First-principles data

- O-site Cl in amorphous In-Zn mixed oxide ([In]:[Zn] = 5:1), O site originally coordinated by three In atoms at 2.04, 2.07 and 2.11 Å: HISS (remark: a learned potential made the glass; not checked against measurements; one site in one model; it settled at another place or with other bonds) Fermi level, counted upwards from the conduction band minimum, at which the ion takes two electrons and parts into a neutral O vacancy and a distant ion (charge +1) 0.63 eV
- α-cristobalite SiO2(101) with 4.9 single silanols per nm², C atom (in C8H24N4O3Ta; bonded to 3 H and N; one of 7 alike) of the adsorbed product of the step O-Ta(NMe2)4* + O3 → O-Ta(NMe2)3(NMeCH2-OOOH)* (earlier: Ta(NMe2)5 binds at O-H and loses NMe2 as HNMe2), coverage 0.61 per nm²: r2SCAN ΔSCF on r2SCAN+rVV10 geometries (remark: not checked against measurements; the product may have lower forms) C 1s core-level shift vs. C bonded to 3 H and N in gas-phase Ta(NMe2)5 0.38 eV, initial-state part of the C 1s shift (relative to C bonded to 3 H and N in gaseous Ta(NMe2)5) 0.91 eV, final-state (screening) part of the C 1s shift (relative to C bonded to 3 H and N in gaseous Ta(NMe2)5) -0.53 eV
- aqueous [Ca(C4H5O6)(H2O)7]⁺, square antiprismatic, singlet, ligand bound by 1 carboxyl O, protonated at alcohol O ×2 and carboxyl O; ligand, in any protonation state: L-tartrate: ωB97M-V/SMD//B3LYP-D4 with no outer waters Ca charge in Knizia's intrinsic atomic orbital scheme 1.75 e, IAO charge on the L-tartrate ligand -0.78 e, mean IAO partial charge on the H₂O ligands 0.01 e, charge of the most positive hydrogen atom in the intrinsic atomic orbital basis 0.437 e
- Ta$_3$N$_5$ (amorphous), one He atom, lowest-energy site in one cell, centered 2.37 Å from the nearest atom of the pristine glass, shortest contact He–N 2.45 Å: r2SCAN+rVV10 (remark: not checked against measurements; a learned potential made the glass) gas insertion energy E$_{ins}$ (w.r.t. the free gas, negative for binding) 0.23 eV, vibrational zero-point contribution to the solution energy E$_{sol}$ 0.05 eV
- rutile titania (P4$_2$/mnm), Ru incorporated on the Ti sublattice (Ru$_\text{Ti}$), charge +3, spin 1/2, about Cs symmetry, nucleus: Ru with 6 O at 1.74 to 2.13 Å, part of the defect and with the most spin: HSE06 (remark: not checked against measurements) ¹⁰¹Ru quadrupole coupling constant C$_Q$ 270 MHz, quadrupolar asymmetry parameter η$_Q$ 0.11
- a-InGaO (In:Ga = 1:2), O atom (bonded to 3 In and 1 Ga at 1.89 to 2.36 Å), defect-free, melt-quenched sample 4: r2SCAN with semicore states (remark: such values missed their lab check; a learned potential made the glass; the sign means little, as η is near 1) nuclear quadrupole coupling constant C_Q of ¹⁷O 2.92 MHz
- aluminium antimonide, Se incorporated on the Sb sublattice (Se$_\text{Sb}$), dopant-favourable growth limit, (Δμ_Se, Δμ_Sb) = (-1.65, -0.48) eV with respect to the elements: r2SCAN+rVV10 with HSE06 band edges (remark: not checked against measurements) charge-state +1 formation energy (E$_F$ at the VB maximum) -0.12 eV, charge-state 0 formation energy (E$_F$ at the VB maximum) 1.44 eV, formation energy for E$_F$ in the middle of the band gap 0.75 eV
- CH$_3$CH$_2$I(ads) → CH$_2$CH$_2$I(ads) + H(ads) on MeCp-covered Ir(111) (1.9 MeCp/nm²), in-plane cell area 1.61 nm²: RPBE//rev-vdW-DF2 (remark: further bonds break past the saddle; the reactant is unbound in this method, so this means little) activation barrier relative to the adsorbed reactant 0.62 eV
- aqueous conversion of [Bi(C2H3O2)2(H2O)5]⁺ (distorted dodecahedral, singlet, ligand bound by 3 carboxyl O) to [Bi(C2H3O2)2(H2O)4]⁺ (dodecahedral, singlet, ligand bound by 4 carboxyl O), balanced by liquid water; ligand, in any protonation state: acetate: ωB97M-V/SMD//B3LYP-D4 with no outer waters (remark: not checked against measurements) ΔG° at 25 °C -13.7 kJ mol⁻¹
- hafnium diboride (P6/mmm), H interstitial defect (H$_\text{i}$), most favorable position, H 1-fold coordinated by B: r2SCAN QTAIM atomic charge q(H) -0.56 e, V$_{Bader}$(H) 3.4 Å3
- Ti-doped polar orthorhombic Hf$_{0.5}$Zr$_{0.5}$O$_2$ (Pca2₁) with Ti on 12.5% of cation sites, in-plane cell vectors of the polar phase's (001) plane scaled by +2% biaxial strain, own orientation of lowest energy, one special quasi-random Hf$_{14}$Zr$_{14}$Ti$_4$O$_{64}$ cell: r2SCAN (remark: not checked against measurements) calculated band gap E$_g$ (counting any defect levels) 3.53 eV
- second intermediate in the aqueous cleavage of the Ge-N bond of GeF3-NH2 (a cluster model of the oxidised surface of a nitride of Ge) by OH⁻, 3 further explicit waters, etchant at 1 mol/L, associative path; at this point: adduct: B3LYP-D4/C-PCM Ge-N bond distance (bond to the leaving group) 1.899 angstrom